Calculated properties

r²SCAN run on intermetallic Hf2Ru3Ga (space group P4/mmm, tetragonal) finished: volume = 15.7 Å³ per atom